{"compound": "L12 HfRh₃", "system": "crystal structure from r2SCAN", "method": "LAK + Boltzmann transport with a constant mean free path", "remark": "not checked against measurements", "transverse Lorentz-force magnetoresistance Δρ/ρ (mean over three axes, B × MFP = 100 T nm) [%]": 0.30, "transverse Lorentz-force magnetoresistance Δρ/ρ (mean over three axes, B × MFP = 1000 T nm) [%]": 17, "longitudinal orbital MR (three-axis average, field × mean free path = 100 T nm) [%]": 0.12, "longitudinal orbital MR (three-axis average, field × mean free path = 1000 T nm) [%]": 3.2}
{"compound": "tetragonal SrRu₂As₂", "space_group": "I4/mmm, No. 139", "system": "crystal structure from r2SCAN", "method": "LAK + Boltzmann transport with a constant mean free path", "remark": "not checked against measurements", "transverse Lorentz-force magnetoresistance Δρ/ρ (mean over three axes, B × MFP = 100 T nm) [%]": 0.45, "transverse Lorentz-force magnetoresistance Δρ/ρ (mean over three axes, B × MFP = 1000 T nm) [%]": 18, "longitudinal orbital MR (three-axis average, field × mean free path = 100 T nm) [%]": 0.077, "longitudinal orbital MR (three-axis average, field × mean free path = 1000 T nm) [%]": 2.0}
{"compound": "tetragonal KNb₄O₆", "space_group": "P4/mmm, No. 123", "system": "crystal structure from r2SCAN", "method": "PBEsol + Boltzmann transport with a constant mean free path", "remark": "not checked against measurements", "transverse Lorentz-force magnetoresistance Δρ/ρ (mean over three axes, B × MFP = 100 T nm) [%]": 0.54, "transverse Lorentz-force magnetoresistance Δρ/ρ (mean over three axes, B × MFP = 1000 T nm) [%]": 24, "longitudinal orbital MR (three-axis average, field × mean free path = 100 T nm) [%]": 0.16, "longitudinal orbital MR (three-axis average, field × mean free path = 1000 T nm) [%]": 5.1}
{"compound": "Ti3AlC", "space_group": "Pm-3m", "system": "r2SCAN structure", "method": "LAK + Boltzmann transport with a constant mean free path", "remark": "not checked against measurements; the lattice has imaginary phonons at 295 K in one or more functionals", "transverse Lorentz-force magnetoresistance Δρ/ρ (mean over three axes, B × MFP = 100 T nm) [%]": 0.22, "transverse Lorentz-force magnetoresistance Δρ/ρ (mean over three axes, B × MFP = 1000 T nm) [%]": 15, "longitudinal orbital MR (three-axis average, field × mean free path = 100 T nm) [%]": 0.026, "longitudinal orbital MR (three-axis average, field × mean free path = 1000 T nm) [%]": 1.0}